We ran DD-PBE0 on HSE06 geometries on a Sb-vacancy complex in silicon-I (charge 0, spin 1/2, about Cs symmetry, nucleus: Si with 3 Si at 2.34 to 2.35 Å and 1 Sb at 2.59 Å, 6.02 Å from the atom with the most spin) (remark: the ground state is unsure; the isotropic part lacks core polarization) and found that its isotropic ²⁹Si hyperfine coupling a is -14.1 MHz and its axial ²⁹Si hyperfine coupling b (A∥ = a + 2b) is -5.05 MHz. When a vacancy on the Si sublattice neighboring O incorporated on the C sublattice in 4H-silicon carbide (4H polytype, charge +1, spin 3/2, on the hexagonal site of C and the quasi-cubic site of Si, about Cs symmetry, nucleus: Si with 4 C at 1.85 to 1.89 Å, 1.85 Å from the atom with the most spin, mean of 4 alike) is calculated with r²SCAN on HSE06 geometries (remark: a state with opposed spins is lower; not HSE06's ground state; the isotropic part lacks core polarization), the isotropic ²⁹Si hyperfine coupling a is 10.8 MHz and the axial ²⁹Si hyperfine coupling b (A∥ = a + 2b) is 0.27 MHz. We ran DFT-HSE06 on Si on N's site next to a vacancy of N in beta-Si3N4 (space group P63/m) (charge -3, spin 1/2, on the N site with 3 Si at a mean 1.74 Å and the N site with 3 Si at a mean 1.74 Å, about C1 symmetry, nucleus: Si with 4 N at 1.69 to 1.75 Å, 5.23 Å from the atom with the most spin) (remark: the isotropic part lacks core polarization) and found that its isotropic ²⁹Si hyperfine coupling a is -50.4 MHz and its axial ²⁹Si hyperfine coupling b (A∥ = a + 2b) is -2.20 MHz.